Computed values

r2SCAN+rVV10 run on vacuum-separated HfO2 (-111) slab containing 6 cation layers and constructed from the monoclinic structure (space group P21/c), each face with 2 H2O taken up, 2 Al-for-Hf substitution plus 1 O vacancy per 44 Å² cell, dopants at the surface (remark: not checked against measurements; includes a lasting rearrangement of the host) finished: mean change on doping in the bond vectors of cation layer 1 (counted from the face near the dopants) = 0.67 Å, mean change on doping in the bond vectors of cation layer 2 (counted from the face near the dopants) = 0.09 Å, mean change on doping in the bond vectors of cation layer 3 (counted from the face near the dopants) = 0.02 Å, mean change on doping in the bond vectors of cation layer 4 (counted from the face near the dopants) = 0.01 Å, mean change on doping in the bond vectors of cation layer 5 (counted from the face near the dopants) = 0.00 Å, mean change on doping in the bond vectors of cation layer 6 (counted from the face near the dopants) = 0.00 Å
B3LYP-D4/C-PCM run on third transition state in the aqueous cleavage of the Si-Si bond of Si(SiH3)3-SiH3 (a cluster model of silicon) by OH⁻ with N(CH3)4⁺, 3 further explicit waters, etchant at 1 mol/L, its parts already together, associative path; at this point: H transfer finished: Si-Si distance (bond to the leaving group) = 4.067 Å, magnitude of the imaginary frequency = 772 cm-1
r2SCAN+rVV10 run on bare Ge(100), with buckled dimers (p(2×2)), reaction TiCl3* → TiCl2* + Cl* (further dissociation; following TiCl4 → TiCl3* + Cl*; the grafted Ti is bonded to two Ge of the surface), 1.28 nm² cell (remark: not checked against measurements; a spin crossing wasn't calculated) finished: activation barrier = 1.38 eV
RPBE//r2SCAN+rVV10 run on Ru(0001) with O adatoms occupying one in four hcp hollows in a (2×2) array, reaction TiCl4 → TiCl3* + Cl* (dissociative adsorption), 1.01 nm² surface cell (remark: r2SCAN+rVV10 missed its lab check on barriers; the product has a lower form; the saddle may be that of another motion) finished: reverse barrier = 0.04 eV
r2SCAN meta-GGA run on luzonite Ga3AlAs4, Mo(Ga), alloy with ordered site occupancies finished: distance from the Mo atom to its nearest neighbour, As (charge +1) = 2.49 Å, displacement of the Mo atom from the lattice site (charge +1) = 0.01 Å, distance from the Mo atom to its nearest neighbour, As (charge -1) = 2.45 Å, displacement of the Mo atom from the lattice site (charge -1) = 0.01 Å
CCSD(T)//ωB97X-D3(BJ) run on the gas-phase protolysis RuO(OH)2F2 + H2O → RuO(OH)3F + HF (remark: the same calculation in ωB97M-V missed its lab check on activation energies; its basis overbinds saddles with such heavy atoms, so the barrier is probably too low) finished: activation enthalpy at 298 K (from separated reactants, singlet path) = 12.0 kJ/mol
r2SCAN+rVV10 run on β-ZrF4(100) with one ZrF4 adunit, reaction Zr(OCH3)3* + F* + CH3OH(g) → Zr(OCH3)4* + HF(g) at the added Zr atom (originally bonded to 6 F), 1.54 nm² surface cell (remark: not checked against measurements) finished: reaction energy of the ligand's uptake = 0.29 eV
r2SCAN on HSE06 geometries run on cubic yttrium oxide (No. 206), Ti(Y), charge +2, spin 1/2, on the Y site with 6 O at a mean 2.28 Å, about C1 symmetry, nucleus: O with 1 Ti at 1.96 Å and 3 Y at 2.39 to 2.53 Å, 2.94 Å from the atom with the most spin finished: quadrupole coupling eQVzz/h of ¹⁷O = -0.77 MHz, net spin on the atom (in its Voronoi cell) = 0.048 electrons
HISS run on alpha-Al2O3 (R-3c), interstitial Mo, net spin 1 μB at charge -1 and 0 μB at charge -2 (remark: one charge is never the lowest (negative U); such values missed their lab check) finished: emission width at 0 K (hole capture at charge -2) = 0.71 eV
PW6B95-D3(BJ)//ωB97X-D3(BJ) run on the gas-phase ligand exchange Nb((CH3)3CN)(N(CH3)2)3 + BCl3 → Nb((CH3)3CN)(N(CH3)2)2Cl + BCl2N(CH3)2 (remark: not checked against measurements) finished: transition-state enthalpy at 298 K (relative to the separated reactants, singlet path, step 2 of 2) = -149.8 kJ/mol
one-shot HSE06 on r2SCAN+rVV10 orbitals and geometries run on a free-standing (001) film of 6 cation layers cut from antipolar orthorhombic (Pbca) Hf0.5Zr0.5O2, indexed on a 10.0 × 5.2 × 5.1 Å cell, Hf and Zr in alternate planes, bare, doped with 1 Si for Hf per 53 Å² cell, dopants in the outermost cation layer (remark: not checked against measurements; the k-mesh can miss a band edge) finished: ionisation energy (face near the dopants) = 7.99 eV, ionisation energy (far face) = 7.83 eV, electron affinity (face near the dopants) = 2.87 eV, electron affinity (far face) = 2.71 eV, calculated band gap (counting any surface states) = 5.12 eV
r2SCAN+rVV10//rev-vdW-DF2 run on CH3O adsorbed on Rh(111) precovered with 1.9 (EtCp) per nm², 1.57 nm² cell (remark: the same calculation in rev-vdW-DF2 missed its lab check on clean surfaces; the slab's lower magnetic state isn't used; the clean surface's cell may differ in width) finished: change in adsorption energy from the clean surface (positive if weaker) = 0.16 eV
rev-vdW-DF2 run on SiH4 adsorbed on Ru/Si-terminated CsCl-type RuSi(110) precovered with 3.1 PF3 per nm², surface cell area 0.97 nm² finished: shortest bond from adsorbate Si to surface Ru = 2.42 Å, shortest bond from adsorbate H to surface Ru = 1.68 Å, longest Si-H bond length within the adsorbate = 1.83 Å
r2SCAN+rVV10//rev-vdW-DF2 run on SiH3SiHSiH3 adsorbate on Si-terminated NiSi2(111) bearing 15.6 Ni atoms nm⁻², surface cell area 1.15 nm² (remark: the same calculation in rev-vdW-DF2 missed its lab check on clean surfaces; the surface itself rearranges; an adsorbate has partly split; an adsorbed state may be short-lived) finished: formation energy (against SiH4(g) and H2(g)) = -3.51 eV, change in adsorption energy from the clean surface (positive if weaker) = -2.61 eV
r2SCAN meta-GGA run on InGaZnO4 (IGZO) (No. 10), Sn(Ga)-N(O), cation-ordered structure, O site coordinated by 2 Ga + 2 Zn, average distance 2.03 Å, total magnetic moment 1 μB for q = +1 and 0 μB for q = 0, metastable configuration for q = 0 (remark: such barriers missed their lab check, and real ones can be far lower) finished: classical capture barrier from the configuration-coordinate curves (electron capture at charge +1) = 0.02 eV, Marcus capture barrier (electron capture at charge +1) = 0.06 eV, classical capture barrier from the configuration-coordinate curves (hole capture at charge 0) = 0.01 eV, Marcus capture barrier (hole capture at charge 0) = 0.02 eV
PBEsol on HSE06 geometries run on wurtzite AlN (P63mc), Hf on Al's site next to O on N's site, charge -1, spin 1/2, about Cs symmetry, nucleus: N with 4 Al at 1.87 to 1.94 Å, 4.12 Å from the atom with the most spin, mean of 2 alike finished: isotropic ¹⁴N hyperfine coupling a = 6.74 MHz, axial ¹⁴N hyperfine coupling b (A∥ = a + 2b) = 0.82 MHz, quadrupole coupling eQVzz/h of ¹⁴N = -0.23 MHz, net spin on the atom (in its Voronoi cell) = 0.018 electrons
transition-state theory on HSE06-D3(BJ)//r2SCAN+rVV10 with a ωB97M-V cluster correction run on (100) silicon with a 2×1 dimer reconstruction and every dimer atom singly Cl-terminated, etch step ClF3(g) → ClF (near the surface, with no covalent bond to it) + F (held as an anion, near the surface but with no covalent bond to it) + F (on the site's own Si), with the surface's Si-Si parted (the first reaction of ClF3 near the Si-Si dimer bond of (*Si)2(*SiCl)SiCl), 1.18 nm² surface cell (remark: r2SCAN+rVV10 missed its lab check on barriers; a spin crossing wasn't calculated; another bond may react more easily; the path was followed in a higher electronic state) finished: log10 of the rate of crossing the barrier in s⁻¹ (from the gas at 1 Torr, per free site, 25 °C) = -7.3, log10 of the rate of crossing the barrier in s⁻¹ (from the gas at 1 Torr, per free site, 250 °C) = -3.5, log10 of the rate of crossing the barrier in s⁻¹ (from the gas at 1 Torr, per free site, 600 °C) = -1.3
r2SCAN+rVV10 run on non-crystalline Zn2SiO4, reaction Zn-O + HCl → Zn-Cl + H-O of one molecule with one Zn-O bond, reacting Zn–O bond of 2.04 Å, one selected for a low-lying TS, attacked Zn 5-fold coordinated by O, leaving O with 1 Si and 2 Zn neighbours at 104° and 125° to the bond, product state (remark: a learned potential made the glass; other bonds change too; the molecule falls apart with no barrier) finished: Bader charge of the attacked Zn = 1.35 e, Bader charge of the leaving O = -1.44 e, Bader charge of the molecule's Cl = -0.64 e, Bader charge of the transferred H = 0.62 e
ωB97M-V/SMD//B3LYP-D4 run on Si–Ge bond cleavage in Si(GeH3)(OH)2-GeH3 (a cluster model of SiGe) by F⁻ in aqueous solution, 2 additional explicit water molecules, 1 M etchant, associative mechanism (remark: this method missed its lab check; ωB97M-V's barriers for Ge and SiGe are far above those from measured etch rates) finished: gas-phase electronic part of the Gibbs energy barrier at 25 °C = -163.6 kJ/mol, continuum solvation part of the Gibbs energy barrier at 25 °C = 120.8 kJ/mol, zero-point part of the Gibbs energy barrier at 25 °C = 9.7 kJ/mol, thermal enthalpy part of the Gibbs energy barrier at 25 °C = -1.0 kJ/mol, entropic (-TΔS) part of the Gibbs energy barrier at 25 °C = 52.9 kJ/mol
GGA-PBEsol run on bare (0001) surface of β-Si3N4, band of the N-C stretch of CH2 bonded to C and N (the 4th highest in wavenumber of 4 such; one mode per cell) at the reacting site after the step Hf(NEtMe)4 → Hf(NEtMe)3* + NEtMe*, cell area 1.5 nm² (remark: such values missed their lab check in r2SCAN+rVV10; the product may have lower forms) finished: harmonic wavenumber = 816 cm-1
LAK on r2SCAN geometries run on amorphous In-Ga-Zn oxide (In:Ga:Zn = 2:1:1), In atom (neighbours O at 2.10, 2.19, 2.20, 2.21 and 2.28 Å; H at 2.01 Å; nearest metal Zn at 3.17 Å; 2.01 Å from the defect) at an O vacancy holding one H (charge 0; as H on metal; the missing O was bonded to 3 In and 1 Zn; nearest metals In at 2.0 Å, In at 2.1 Å, In at 2.4 Å, Zn at 2.5 Å and Zn at 3.5 Å) (remark: not checked against measurements; a learned potential made the glass; it may ionize in a larger cell; the isotropic part lacks core polarization; this form is never the stable one in HSE06) finished: isotropic ¹¹⁵In hyperfine coupling = 635 MHz, principal ¹¹⁵In hyperfine value (smallest in size) = 608 MHz, principal ¹¹⁵In hyperfine value (middle in size) = 611 MHz, principal ¹¹⁵In hyperfine value (largest in size) = 686 MHz
r2SCAN+rVV10//rev-vdW-DF2 run on HCOOH on EtCp-precovered Ir(111) (1.9 EtCp/nm²), surface cell area 1.61 nm² (remark: the same calculation in rev-vdW-DF2 missed its lab check on clean surfaces; the clean surface's cell may differ in width; it binds differently on the clean surface) finished: change in adsorption energy from the clean surface (positive if weaker) = 0.26 eV
r2SCAN+rVV10 run on α-In2Se3-type Ga2Se3 monolayer, -4% in-plane biaxial strain, single-domain switching, lattice fixed, from the state with the fourfold metal underneath and sixfold above, s total path length of all atoms (remark: not checked against measurements) finished: height of the middle anion above the metals' mean at s = 0.3 Å = 0.34 Å, height of the middle anion above the metals' mean at s = 0.61 Å = 0.31 Å, height of the middle anion above the metals' mean at s = 0.92 Å = 0.26 Å, height of the middle anion above the metals' mean at s = 1.22 Å = 0.20 Å, height of the middle anion above the metals' mean at s = 1.52 Å = 0.14 Å, height of the middle anion above the metals' mean at s = 1.8 Å = 0.07 Å
r2SCAN meta-GGA run on Be diffusion along the Rh(111)/Al-terminated α-Al2O3(0001) coincidence interface, surface cell ratio 3:1, misorientation 30°, ε1 = -2.2% and ε2 = -2.2% in Al2O3 (remark: this method missed its lab check; an idealized interface; the cell's two interfaces act on each other across the thin layer) finished: migration barrier of the Be interstitial or interstitialcy (along [-101]) = 1.61 eV, migration barrier of the Be interstitial or interstitialcy (along [1-21]) = 1.61 eV
rev-vdW-DF2 run on fragmentation of adsorbed SiCl4 into adsorbed SiCl3 and one chlorine adatom on the Si-terminated (112) face of tetragonal WSi2 with silicon predeposited at an areal density of 14.5 atoms/nm², surface cell area 1.24 nm² (remark: this method missed its lab check on clean surfaces' barriers; the surface itself rearranges; the search may have missed a lower arrangement of the layer; the saddle is mainly another motion than the bond's breaking) finished: reverse activation barrier from the separately adsorbed products = 2.08 eV
ωB97M-V/C-PCM//B3LYP-D4 run on aqueous cleavage of the Si-H bond of SiH-H on an edge of a ten-atom cage cut from silicon and capped with H, as on a (100) face (a cluster model of silicon) by acid hydrolysis with H3O⁺, reactants plus 3 explicit H2O, etchant conc. 1 M, direct non-adduct route (remark: this method missed its lab check; the change with temperature is unreliable; probably too high, as the hydronium must stay beside the bond) finished: log10 of the Eyring rate per bond in s⁻¹ (80 °C, 1 mol/L of etchant) = -9.5, log10 of the Eyring rate per bond in s⁻¹ (160 °C, 1 mol/L of etchant) = -7.1
r2SCAN+rVV10 run on Al(111) with no preadsorbed species, band of the symmetric N-C stretch of CH3 bonded to N (4 modes per cell) at the reacting site after the step Hf(NMe2)4 → Hf(NMe2)3* + NMe2*, cell area 1.1 nm² (remark: the product may have lower forms) finished: mean length of the stretching bonds = 1.457 Å, Cartesian force constant between the bond's two atoms (along the bond) = 19.1 eV/Å², share of the named motion in the band = 79 %
r2SCAN meta-GGA run on amorphous InGaZnO_x (In/Ga/Zn molar ratio 1/2/1), Ga atom (bonded to 4 O; 3.50 Å from the defect) at an O vacancy (charge +2; the missing O was bonded to 1 In and 2 Zn; nearest metals Zn at 2.0 Å, In at 2.0 Å, Zn at 2.1 Å, Ga at 3.5 Å and In at 3.7 Å) (remark: such values missed their lab check; a learned potential made the glass; includes a lasting rearrangement of the glass; the sign means little, as η is near 1) finished: quadrupole coupling C_Q of ⁷¹Ga = 18.7 MHz, field-gradient asymmetry η = 0.97
PBEsol on r2SCAN geometries run on Ti2CN (No. 141), Cr(Ti), alloy with ordered site occupancies (remark: not checked against measurements) finished: solution energy (against bulk Cr and bulk Ti) = 2.62 eV
transition-state theory on r2SCAN+rVV10 run on α-cristobalite SiO2(101) with 4.9 single silanols per nm², reaction O-AlMe2* + tBuOH → O-AlMe(OtBu)* + CH4 (co-reactant's ligand exchange; following O-H* + AlMe3 → O-AlMe2* + CH4; the grafted Al is bonded to one O and one OH of the surface), 1.63 nm² cell (remark: this method missed its lab check on barriers) finished: log10 of the rate constant of crossing the barrier in s⁻¹ (from the adsorbed state, 100 °C) = 3.4, log10 of the rate constant of crossing the barrier in s⁻¹ (from the adsorbed state, 200 °C) = 5.4, log10 of the rate constant of crossing the barrier in s⁻¹ (from the adsorbed state, 300 °C) = 6.6, log10 of the rate constant of crossing the barrier in s⁻¹ (from the adsorbed state, 400 °C) = 7.5
binary-encounter-Bethe (BEB) theory on G0W0 levels//ωB97X-D3(BJ) run on gaseous SiHMe, name: hydrido(methyl)silicon (remark: not checked against measurements) finished: electron energy at the peak of the ionization cross section = 59 eV
harmonic transition-state theory on rev-vdW-DF2 run on reaction Hf(cyclo[CCHCHCHCH])(NH)Cl* → Hf(NH)Cl* + cyclo[CCHCHCHCH]* on Hf/N-terminated HfN(100) (remark: this method missed its lab check on barriers; the saddle has no imaginary mode on a rigid slab; a much lower path may exist; DFT didn't follow the whole path) finished: log10 of the forward rate constant in s⁻¹ (200 °C) = -11.7, log10 of the forward rate constant in s⁻¹ (300 °C) = -7.3, log10 of the forward rate constant in s⁻¹ (400 °C) = -4.2, log10 of the backward rate constant in s⁻¹ (300 °C, per site at unit coverages) = 1.9